DFT results

HSE06 predicts that fluorite-type PtGa2 in Fm-3m (+2% uniaxial strain along [001]) (remark: without LO-TO splitting) has a highest Γ-point phonon frequency of 170 1/cm.
PET-MAD-S 1.6 (machine-learned potential) gives Zn₂Cd₂MgTe₅ in I-4m2, tetragonal (remark: without LO-TO splitting) a highest Γ-point phonon frequency of 289 1/cm.
r²SCAN gives antiperovskite SnCa₃O in Pm-3m, cubic (-0.75% biaxial strain in the (111) plane) (remark: without LO-TO splitting) a highest Γ-point phonon frequency of 305 1/cm.
PET-OMAD-S+D3(BJ) (machine-learned potential) predicts that Pb₃Zn₂Te₅ in I-4m2, tetragonal (on the lattice of Zn2Hg3Te5) (remark: without LO-TO splitting) has a highest Γ-point phonon frequency of 253 1/cm.
rVV10 predicts that Ge₂TiF₈ in C2/m, monoclinic (remark: without LO-TO splitting) has a highest Γ-point phonon frequency of 576 1/cm.
PBEsol gives δ′-Ti₂N (-3% biaxial strain in the (100) plane) (remark: without LO-TO splitting) a highest Γ-point phonon frequency of 727 1/cm.
HSE12s predicts that AlCo₂Si in P4/mmm, tetragonal (remark: without LO-TO splitting) has a highest Γ-point phonon frequency of 375 1/cm.
r²SCAN gives zeta′-SnAu₅ (at 5 GPa) (remark: without LO-TO splitting) a highest Γ-point phonon frequency of 147 1/cm.
SevenNet-0+D3(BJ) (machine-learned potential) gives Cd₄CsP₂As in P4/mmm, tetragonal (on the lattice of CsMg4P2As) (remark: without LO-TO splitting) a highest Γ-point phonon frequency of 260 1/cm.
r²SCAN gives ZnHgCdMg₂Se₅ in Cm, monoclinic (on the lattice of Mg2CdHgZnS5) (remark: without LO-TO splitting) a highest Γ-point phonon frequency of 364 1/cm.
PBEsol predicts that Zr2ZnIn in Cmmm (remark: without LO-TO splitting) has a highest Γ-point phonon frequency of 234 1/cm.
r²SCAN predicts that GaHg₂AgSe₄ in I-42m, tetragonal (remark: without LO-TO splitting) has a highest Γ-point phonon frequency of 232 1/cm.